Compound; Case; Method; Remark; Result
the gas-phase reaction Al(dmae)3 → Al(dmae)2 + dmae; dmae: 2-dimethylaminoethoxo; ωB97M-V//PBE0-D3(BJ); not checked against measurements; "BDE_298 531.3 kJ/mol; Δ_rG (298 K, 1 bar) 468 kJ/mol; Δ_rG (500 K, 1 bar) 422 kJ/mol; Δ_rG (700 K, 1 bar) 376 kJ/mol"
gas-phase reaction Zn(acnac)2 → Zn(acnac) + acnac; acnac: 4-methylamino-3-penten-2-onato; r2SCAN-D4//PBE0-D3(BJ); not checked against measurements; BDE_298 393.8 kJ/mol
gas-phase reaction WCl5(NMe2) → WCl4(NMe2) + Cl; -; PBE0-D3(BJ); -; "BDE_298 221.6 kJ/mol; ΔS_rxn at 298 K and 1 bar 145 J/(mol K)"
gas-phase reaction Ru(EtCp)(dmpd) → Ru(EtCp) + dmpd; dmpd: 2,4-dimethylpentadienyl; r2SCAN-D4//PBE0-D3(BJ); not checked against measurements; BDE_298 499.0 kJ/mol
gas-phase reaction BBr → B + Br; -; r2SCAN-D4//PBE0-D3(BJ); not checked against measurements; BDE_298 430.1 kJ/mol
gas-phase reaction PMe2(OiPr) → PMe2 + OiPr; -; r2SCAN-D4//PBE0-D3(BJ); not checked against measurements; BDE_298 330.3 kJ/mol
gas-phase reaction Si(NHEt)(OMe)3 → Si(OMe)3 + NHEt; -; ωB97M-V//PBE0-D3(BJ); not checked against measurements; "BDE_298 461.9 kJ/mol; Δ_rG (298 K, 1 bar) 405 kJ/mol; Δ_rG (500 K, 1 bar) 365 kJ/mol; Δ_rG (700 K, 1 bar) 326 kJ/mol"
gas-phase reaction SiCl → Si + Cl; -; r2SCAN-D4//PBE0-D3(BJ); -; BDE_298 432.0 kJ/mol
gas-phase reaction SiMe3(tBu) → SiMe3 + tBu; -; r2SCAN-D4//PBE0-D3(BJ); -; BDE_298 303.7 kJ/mol
gas-phase reaction CoMe(CO)4 → CoMe(CO)3 + CO; -; CCSD(T)//PBE0-D3(BJ); "a ground state's spin is unsure; a large T1 diagnostic"; BDE_298 129.1 kJ/mol
gas-phase reaction AsMe2(OMe) → AsMe2 + OMe; -; ωB97M-V//PBE0-D3(BJ); not checked against measurements; "BDE_298 293.2 kJ/mol; Δ_rG (298 K, 1 bar) 245 kJ/mol; Δ_rG (500 K, 1 bar) 211 kJ/mol; Δ_rG (700 K, 1 bar) 178 kJ/mol"
gas-phase reaction SnHCl3 → SnCl3 + H; -; ωB97M(2)//PBE0-D3(BJ); -; BDE_298 296.1 kJ/mol
the gas-phase reaction BH2F → BHF + H; -; ωB97M(2)//PBE0-D3(BJ); not checked against measurements; BDE_298 438.6 kJ/mol
gas-phase reaction HfMe(OMe)3 → Hf(OMe)3 + Me; -; ωB97M(2)//PBE0-D3(BJ); not checked against measurements; BDE_298 323.8 kJ/mol
gas-phase reaction PCl2(SMe) → PCl2 + SMe; -; ωB97M-V//PBE0-D3(BJ); not checked against measurements; "BDE_298 260.9 kJ/mol; Δ_rG (298 K, 1 bar) 210 kJ/mol; Δ_rG (500 K, 1 bar) 175 kJ/mol; Δ_rG (700 K, 1 bar) 141 kJ/mol"
the gas-phase reaction InEt2(hmds) → InEt2 + hmds; hmds: bis(trimethylsilyl)amido; ωB97M(2)//PBE0-D3(BJ); not checked against measurements; BDE_298 364.0 kJ/mol
gas-phase reaction Nb(OtBu)5 → Nb(OtBu)4 + OtBu; -; ωB97M(2)//PBE0-D3(BJ); not checked against measurements; BDE_298 366.1 kJ/mol
gas-phase reaction SiHEt3 → SiEt3 + H; -; CCSD(T)//PBE0-D3(BJ); -; BDE_298 393.2 kJ/mol
gas-phase reaction PH2(nPr) → PH2 + nPr; -; r2SCAN-D4//PBE0-D3(BJ); -; BDE_298 266.6 kJ/mol
gas-phase reaction MoF5(OiPr) → MoF5 + OiPr; -; r2SCAN-D4//PBE0-D3(BJ); not checked against measurements; BDE_298 302.1 kJ/mol
gas-phase reaction CHI3 → CI3 + H; -; ωB97M-V//PBE0-D3(BJ); -; "BDE_298 384.1 kJ/mol; Δ_rG (298 K, 1 bar) 349 kJ/mol; Δ_rG (500 K, 1 bar) 324 kJ/mol; Δ_rG (700 K, 1 bar) 298 kJ/mol"
the gas-phase reaction SeMe(NMe2) → SeMe + NMe2; -; PBE0-D3(BJ); not checked against measurements; "BDE_298 192.8 kJ/mol; ΔS_rxn at 298 K and 1 bar 177 J/(mol K)"
the gas-phase reaction CrCp(CO)2(NO) → CrCp(CO)2 + NO; -; CCSD(T)//PBE0-D3(BJ); "not checked against measurements; a large T1 diagnostic"; BDE_298 308.2 kJ/mol
gas-phase reaction InBr3(CO) → InBr3 + CO; -; ωB97M(2)//PBE0-D3(BJ); this method missed its lab check; BDE_298 28.8 kJ/mol